Computed values

Y₄ZnC₂Bi (space group P-6m2), (11-20) surface, 7.2 Å thick film
functional: DFT (PBEsol)
γ_surf: 1.0 J m-2

Sc5GaTe4 (space group I4/m), (110) surface, 12.9 Å film
functional: r2SCAN meta-GGA
γ_surf: 0.6 J m-2

CsScMnBr₆ (space group P312), (11-20) surface, 3.4 Å thick film
functional: DFT (PBEsol)
γ_surf: 0.1 J m-2

Ti4MoNi (space group P4/mmm), (110) surface, 4.4 Å film
functional: DFT (PBEsol)
γ_surf: 2.1 J m-2

Cs₃RbNa₂As₂ (space group P3m1), (11-20) surface, 13.5 Å thick film
functional: r2SCAN meta-GGA
γ_surf: 0.3 J m-2

IrPtGe₂ (space group P2₁/m), (010) surface, 7.4 Å thick film
functional: DFT (PBEsol)
γ_surf: 1.7 J m-2

Zr₂MoAu (space group P4/mmm), (110) surface, 4.8 Å thick film
functional: HSE03+SOC
remark: doubtful: it includes the strain energy of another functional's geometry
γ_surf: 1.8 J m-2

CaSc₄Zn₅ (space group P4/mmm), (110) surface, 9.5 Å thick film
functional: r2SCAN+rVV10
remark: doubtful: it includes the strain energy of another functional's geometry
γ_surf: 1.4 J m-2

Mo₃Zn₂N (space group P4₁32), (001) surface, 6.7 Å thick film
functional: r2SCAN+D3(BJ)
γ_surf: 3.0 J m-2

Ba₂SrS₃ (space group P-3m1), (10-10) surface, 11.4 Å thick film
functional: PET-MAD-S 1.6 (machine-learned potential)
γ_surf: 1.0 J m-2

BaSr₂Mg₂In₂ (space group R-3m), (11-20) surface, 7.8 Å thick film
functional: DFT (PBEsol)
γ_surf: 0.6 J m-2

LaScNi₂Si₂ (space group P-3m1), (11-20) surface, 4.1 Å thick film
functional: HISS
remark: doubtful: it includes the strain energy of another functional's geometry
γ_surf: 1.6 J m-2

AuGeP₂ (space group I-42d), (110) surface, 9.8 Å thick film
functional: r2SCAN+SOC
remark: doubtful: it includes the strain energy of another functional's geometry
γ_surf: 0.6 J m-2

MgLa₂VO₆ (space group R-3), (11-20) surface, 11.1 Å thick film
functional: r2SCAN meta-GGA
γ_surf: 1.2 J m-2

Nb₂WSi₂ (space group P4/mbm), (100) surface, 13.1 Å thick film
functional: SevenNet-0 (machine-learned potential)
γ_surf: 2.4 J m-2

Hf₂NiZnN (space group P4/nmm), (100) surface, 8.5 Å thick film
functional: r2SCAN meta-GGA
γ_surf: 1.8 J m-2

LaScZn₂ (space group P4/mmm), (110) surface, 9.7 Å thick film
functional: HSE12s
remark: doubtful: it includes the strain energy of another functional's geometry
γ_surf: 1.0 J m-2

UPdGa (space group P-62m), (10-10) surface, 17.6 Å thick film
functional: MACE-MPA-0 (machine-learned potential)
γ_surf: 1.5 J m-2

Si2CSn (space group Fmm2), (100) surface, 9.2 Å film
functional: HSE06 hybrid DFT
remark: doubtful: it includes the strain energy of another functional's geometry
γ_surf: 1.1 J m-2

VIrCoAl (space group F-43m), (110) surface, 8.3 Å thick film
functional: DFT-LDA
remark: doubtful: it includes the strain energy of another functional's geometry
γ_surf: 2.3 J m-2

PdPtGe (space group P6₃mc), (10-10) surface, 7.1 Å thick film
functional: r2SCAN+SOC
remark: doubtful: it includes the strain energy of another functional's geometry
γ_surf: 1.7 J m-2

LaYO4 (space group Cm), (010) surface, 4.0 Å film
functional: r2SCAN+D3(BJ)
γ_surf: 1.2 J m-2

CrTiSiN (space group R3m), (11-20) surface, 7.2 Å film
functional: r2SCAN meta-GGA
γ_surf: 1.7 J m-2

YRhAl₄Ge₂ (space group R-3m), (11-20) surface, 6.1 Å thick film
functional: r2SCAN meta-GGA
γ_surf: 1.4 J m-2

Ba₂Pt₆AlP (space group R-3m), (11-20) surface, 6.5 Å thick film
functional: DFT (PBEsol)
γ_surf: 1.1 J m-2

Ni₆SnSe₂ (space group I4mm), (100) surface, 3.6 Å thick film
functional: DFT (PBEsol)
γ_surf: 1.4 J m-2

AgCu₂ (space group P3₁12), (0001) surface, 13.0 Å thick film
functional: EAM (force field)
γ_surf: 1.0 J m-2

SrAg₂S₂ (space group P-3m1), (0001) surface, 20.7 Å thick film
functional: r2SCAN meta-GGA
γ_surf: 0.4 J m-2

NbGe (space group P2₁3), (001) surface, 12.7 Å thick film
functional: OFR2
remark: doubtful: it includes the strain energy of another functional's geometry
γ_surf: 1.8 J m-2

Ta₂BP (space group P6₃/mmc), (11-20) surface, 8.3 Å thick film
functional: DFT (PBEsol)
γ_surf: 3.4 J m-2

Au3Ag2Zn2 (space group C2/m), (001) surface, 18.9 Å film
functional: HISS
remark: doubtful: it includes the strain energy of another functional's geometry
γ_surf: 1.3 J m-2

LaNiO6I (space group P312), (11-20) surface, 5.2 Å film
functional: HSE06 hybrid DFT
γ_surf: 1.3 J m-2